[r2SCAN] Ga2IrZr (No. 63): formation enthalpy = -0.77 eV/atom
[r²SCAN+U] Bi2NiInO6 (Pc): formation enthalpy = -1.36 eV/atom
[r2SCAN] Pd2La3Ge7 (No. 10): formation enthalpy = -0.73 eV/atom
[r2SCAN] Sn3NiY2 (No. 8): formation enthalpy = -0.60 eV/atom
[r2SCAN] CuCo5Sc2B2 (No. 127): formation enthalpy = -0.30 eV/atom
[r²SCAN+rVV10] C8H11CdN9O10 (No. 2): formation enthalpy = -0.38 eV/atom
[r2SCAN] TaTi2Sb (No. 40): formation enthalpy = -0.33 eV/atom
[r²SCAN+rVV10] InCaTlSe3 (No. 63): formation enthalpy = -1.15 eV/atom
[r2SCAN] Cu8Ca3 (No. 229): formation enthalpy = -0.09 eV/atom
[r2SCAN] Fe3Mn3Si2 (No. 160): formation enthalpy = -0.20 eV/atom
[r2SCAN] ZnAgBaAs2 (No. 119): formation enthalpy = -0.63 eV/atom
[r2SCAN] PtFe2 (No. 194): formation enthalpy = -0.13 eV/atom